Simulation summary

* non-polar orthorhombic (Pbcn) HfO2 with Sc on 3.12% of the cation sites and F on 1.56% of the anion sites, stress-free, one quasi-random Hf31ScO63F cell: HSE06 on r2SCAN+rVV10 geometries (remark: not checked against measurements) theoretical band-gap energy (counting any defect levels) 6.53 eV
* layered hexagonal (held flat) AlN with Mg on 16.7% of the cation sites and Zr on 16.7% of the cation sites, stress-free, one quasi-random Al32Mg8Zr8N48 cell: LDA (remark: the same calculation in HSE06 missed its lab check) theoretical band-gap energy (counting any defect levels) 0.87 eV
* ZrO₂:N in the monoclinic P21/c phase, N on 3.12% of the anion sublattice, compensating V_O on 1.56% of sites, Zr₃₂O₆₁N₂ supercell in its lowest-energy orientation, clamped to the 0% biaxially strained (001) plane of the polar phase: r2SCAN+rVV10 (remark: not checked against measurements) theoretical band-gap energy (counting any defect levels) 3.78 eV
* NaCl-type Al₀.₆₇Sc₀.₃₃N with Y substituting 4.17% of the cations, zero external stress, random alloy modelled by one Al₃₀Sc₁₆Y₂N₄₈ SQS: HSE06 on r2SCAN+rVV10 geometries (remark: this method missed its lab check) theoretical band-gap energy (counting any defect levels) 2.28 eV
* boron-doped zinc blende Al₀.₆₇Sc₀.₃₃N, 12.5 at.% on the cation sublattice, zero external stress, random alloy modelled by one Al₂₆Sc₁₆B₆N₄₈ SQS: LDA (remark: the same calculation in HSE06 missed its lab check) theoretical band-gap energy (counting any defect levels) 1.79 eV
* polar orthorhombic ZrO₂ whose cation sites are 6.25% La and 3.12% Ge, with 1.56% of the O sites vacant to compensate, zero external stress, random alloy modelled by one Zr₂₉La₂GeO₆₃ SQS: HSE06 (remark: not checked against measurements; the polar phase is strongly distorted) theoretical band-gap energy (counting any defect levels) 5.38 eV
* monoclinic (P21/c) Hf0.5Zr0.5O2 with Al on 6.25% of the cation sites, Gd on 6.25% of the cation sites and compensating vacancies on 3.12% of the O sites, stress-free, one quasi-random Hf14Zr14Al2Gd2O62 cell: HSE06 (remark: not checked against measurements; a more distorted form of the stress-free monoclinic phase is lower; 4f levels left out) theoretical band-gap energy (counting any defect levels) 5.42 eV
* monoclinic (P21/c) Hf0.5Zr0.5O2 with Be on 3.12% of the cation sites and compensating vacancies on 1.56% of the O sites, clamped to the polar phase's (111) plane at 0% biaxial strain, in its own lowest orientation, one quasi-random Zr16Hf15BeO63 cell: r2SCAN+rVV10 (remark: not checked against measurements; the monoclinic phase is strongly distorted) theoretical band-gap energy (counting any defect levels) 4.42 eV
* rutile TiO2 with 1 Sc for Ti and 1 V for Ti in 8 formula units, lowest arrangement found, stress-free, space group P1: DD-PBE0 on r2SCAN+rVV10 geometries (remark: not checked against measurements) theoretical band-gap energy 2.96 eV
* tetragonal (P42/nmc) HfO2 with Al on 12.5% of the cation sites, Ce on 6.25% of the cation sites and compensating vacancies on 3.12% of the O sites, stress-free, one quasi-random Hf26Al4Ce2O62 cell: r2SCAN+rVV10 (remark: not checked against measurements; the tetragonal cell is distorted, and is tetragonal only on average) theoretical band-gap energy (counting any defect levels) 2.23 eV
* monoclinic HfO₂ of space group P21/c doped with La (6.25% of cation sites) and Sc (6.25% of cation sites), compensated by vacancies on 3.12% of O sites, zero external stress, random alloy modelled by one Hf₂₈La₂Sc₂O₆₂ SQS: HSE06 on r2SCAN+rVV10 geometries (remark: not checked against measurements) theoretical band-gap energy (counting any defect levels) 5.62 eV
* antipolar orthorhombic (Pbca) Hf0.5Zr0.5O2 with Zn on 9.38% of the cation sites and compensating vacancies on 4.69% of the O sites, stress-free, one quasi-random Zr15Hf14Zn3O61 cell: HSE06 on r2SCAN+rVV10 geometries (remark: not checked against measurements) theoretical band-gap energy (counting any defect levels) 5.18 eV
* polar orthorhombic (Pca21) ZrO2 with Ce on 6.25% of the cation sites, (111) film at -1% biaxial strain, one quasi-random Zr30Ce2O64 cell, uniform polarization reversal with the polar and spacer layers swapping roles: HSE06 on r2SCAN+rVV10 geometries theoretical band-gap energy (at the transition state) 4.16 eV
* Zn and Ge co-doped wurtzite AlN (16.7% and 16.7% of cation sites, respectively), zero external stress, random alloy modelled by one Al₃₂Zn₈Ge₈N₄₈ SQS: r2SCAN (remark: the same calculation in HSE06 missed its lab check) theoretical band-gap energy (counting any defect levels) 2.28 eV
* polar orthorhombic (Pca21) HfO2 with Sn on 3.12% of the cation sites and uncompensated vacancies on 3.12% of the O sites, stress-free, one quasi-random Hf31SnO62 cell: r2SCAN (remark: not checked against measurements) theoretical band-gap energy (counting any defect levels) 1.95 eV
* Hf,C-codoped wurtzite Al₀.₆₇Sc₀.₃₃N with 2.08% of the cation sites occupied by Hf and 2.08% of the anion sites by C, zero external stress, random alloy modelled by one Al₃₁Sc₁₆HfCN₄₇ SQS: HSE06 (remark: this method missed its lab check) theoretical band-gap energy (counting any defect levels) 3.88 eV
* polar orthorhombic (Pca21) Hf0.5Zr0.5O2 with La on 6.25% of the cation sites and Ta on 6.25% of the cation sites, stress-free, one quasi-random Hf14Zr14La2Ta2O64 cell: LDA (remark: not checked against measurements) theoretical band-gap energy (counting any defect levels) 3.61 eV
* polar Pca2₁ phase of HfO₂ with 3.12 cat.% La and 3.12 cat.% Nb, unstressed, one Hf₃₀LaNbO₆₄ SQS, uniform polarization inversion, polar → tetragonal → reversed polar: HSE06 on r2SCAN+rVV10 geometries theoretical band-gap energy (at the transition state) 4.93 eV
* wurtzite GaN with Mg on 8.33% of the cation sites and Hf on 8.33% of the cation sites, stress-free, one quasi-random Ga40Mg4Hf4N48 cell: HSE06 on r2SCAN+rVV10 geometries (remark: this method missed its lab check) theoretical band-gap energy (counting any defect levels) 3.11 eV
* polar orthorhombic (Pca21) HfO₂, (001) growth plane, -3% biaxial strain: r2SCAN+rVV10 (remark: not checked against measurements) theoretical band-gap energy 4.89 eV
* AbA BaB configuration of single-layer WSSe atop single-layer MoSe₂ with the Se face of the Se-W-S sandwich in contact, registry given bottom first, anions in caps, strained to a shared lattice constant a: rev-vdW-DF2 (remark: not checked against measurements) theoretical band-gap energy 1.14 eV
* the 180° domain wall on (10-10) in wurtzite AgI, the zigzag inversion boundary IDB*, at -3% biaxial strain across the polar axis: HSE06 on r2SCAN+rVV10 geometries (remark: not checked against measurements; small changes of the gap are unreliable) theoretical band-gap energy (of a single domain, on the supercell's k-mesh) 2.46 eV, theoretical band-gap energy (with the walls, on the supercell's k-mesh) 2.33 eV, VBM position relative to the single-domain VBM -0.03 eV, Ec − Ec(single domain) -0.16 eV
* Ta-doped anatase TiO₂ (4 Ta on Ti sites and 1 Ti vacancy per 12 formula units), most stable configuration found, fully relaxed cell, P1 symmetry: HSE06 on r2SCAN+rVV10 geometries (remark: not checked against measurements) theoretical band-gap energy 3.91 eV
* polar orthorhombic (Pca21) HfO₂ with In on 6.25% of the cation sites and compensating vacancies on 1.56% of the O sites, unstressed, one Hf₃₀In₂O₆₃ SQS, uniform polarization inversion, polar → tetragonal → reversed polar: HSE06 on r2SCAN+rVV10 geometries theoretical band-gap energy (at the transition state) 5.17 eV